DFT results

Crystal; System; Theory; Remark; Result
gaseous AlH(CF3)⁻; singlet, anion of: hydrido(trifluoromethyl)aluminium; ωB97X-D3(BJ); -; "E_ZPE 0.482 eV; lowest harmonic vibrational frequency 101 cm⁻¹; maximum harmonic wavenumber ν̃_max 1556 cm⁻¹"
an α-In2Se3-type monolayer of In2S3; in a form with sixfold metals and the middle anion centred (AbCaB), on its own relaxed lattice; DFT-r2SCAN; not checked against measurements; energy measured from that of the polar configuration 36.98 meV per 5-atom cell
surface reaction SiH₄_ads → SiH₃_ads + H_ads on Mo(110) with 2.9 × 10¹⁴ cm⁻² of preadsorbed (CH₃)₃CN; in-plane cell area 1.75 nm²; rev-vdW-DF2; "this method missed its lab check on clean surfaces' barriers; it may split as it lands"; energy barrier for the surface reaction from the adsorbed initial state 0.18 eV
NiCl2(10-14); reaction Ni(TMEDA)* + 2 Cl* → Ni vacancy + NiCl2(TMEDA)(g) (TMEDA = tetramethylethylenediamine) at a top Ni atom (originally bonded to 5 Cl), 1.44 nm² cell; ωB97M-V//r²SCAN+rVV10; not checked against measurements; desorption energy of the volatile etch product 2.98 eV
a 5-atom Ag cluster on bare TiN(111), ending in Ti; lowest form found, unreacted with the surface; RPBE; "the same calculation in r2SCAN+rVV10 missed its lab check; a larger cell may hold a lower, longer shape; the program warned about an electronic state; the slab's magnetism may be an artefact"; binding energy of one atom to the rest of the adsorbed cluster, relative to an isolated adatom (positive if bound) 0.03 eV
hydroxylated wurtzite ZnO(0001) (5.6 bridging OH/nm²); "C atom (in C6H18N3Zr; bonded to 3 H and N; one of 6 alike) of the adsorbed product of the step O-H* + Zr(NMe2)4 → O-Zr(NMe2)3* + HNMe2, areal coverage of 0.92 per square nanometer"; r²SCAN ΔSCF on r²SCAN+rVV10 geometries; "its lab check passed, but had no case like this; the slab has an unscreened polarization field; the slab's own field lowers the top's lines by roughly 0.2 eV against the substrate's; the product may have lower forms"; C 1s core ionization energy (relative to the vacuum level of the surface with no adsorbate, calibrated using one experimental peak) 288.64 eV
the gas-phase dissociative ionization e⁻ + Nb(vinyl)Cl4 → NbCl4⁺ + C2H3 + 2 e⁻; -; PBE0-D3(BJ)//ωB97X-D3(BJ); not checked against measurements; 0 K thermochemical threshold energy 9.74 eV
gaseous MoF2Cl2; name: dichlorodifluoromolybdenum; r²SCAN-D4//ωB97X-D3(BJ); not checked against measurements; "ionization energy without geometry relaxation 9.05 eV; IE_ad 8.82 eV; vertical first electron affinity 1.22 eV; AEA 2.34 eV; anion VDE 3.33 eV"
monoclinic (P21/c) ZrO2 with Ca on 3.12% of the cation sites and compensating vacancies on 1.56% of the O sites; clamped to the polar phase's (111) plane at +1% biaxial strain, in its own lowest orientation, one quasi-random Zr31CaO63 cell; r²SCAN+rVV10; -; "effective coordination number around Ca 5.9; average bond length lav of Ca 2.275 Å; effective coordination number around Zr 6.6; average bond length lav of Zr 2.133 Å; effective coordination number around O 3.3; average bond length lav of O 2.131 Å"
4H polytype of SiC (P6₃mc) with phosphorus substituted for 2.08% of its carbon atoms (1.0×10²¹ dopants per cm³); neutral dopants periodically arranged on hexagonal sites (4 Si neighbors, symmetry 3m), undoped lattice constants from r2SCAN, SOC omitted; LAK on r²SCAN geometries; "not checked against measurements; another form is close in energy, and other methods may prefer it"; "Fermi level position above the conduction band edge of the undoped host in the rigid-band approximation (RBA) at the same electron count 0.324 eV; density of states at the Fermi energy for a rigid-band model of the pristine host with equal electron density 6.7e+21 per eV per cm³"
near-interface N_O with added F in a-SiO₂/a-InGaZnO₄ (model 2); 3.5 angstroms inside the InGaZnO₄ (amorphous) from interface 1; HISS; "one site in one model; the glass itself may hold the carrier; includes a wider rearrangement of the stack; an unsure charge correction; the same calculation in HSE06 missed its lab check"; "ε(+3/+1) − E_VBM, a-InGaZnO₄ 2.57 eV; ε(+3/-2) − E_VBM, a-InGaZnO₄ 2.69 eV"
amorphous mixed oxide of indium, gallium and zinc in the atomic proportions 10:1:1; "H atom (of a hydroxyl; nearest O at 0.983 and 1.83 Å; its O has In at 2.08 Å (which has 5 O), In at 2.21 Å (6 O)) at interstitial H (charge -1; as a hydroxyl; nearest metals In at 2.5 Å, In at 2.8 Å, In at 2.8 Å, Ga at 2.8 Å and Zn at 2.9 Å)"; DFT-r2SCAN; "such values missed their lab check, which had only other elements; a learned potential made the glass; it may ionize in a larger cell; metals trap two of the electrons, and in HSE06 such forms are almost never as stable as charge +1; includes a lasting rearrangement of the glass"; "²H quadrupolar coupling constant (C_Q) 0.238 MHz; quadrupolar asymmetry 0.07"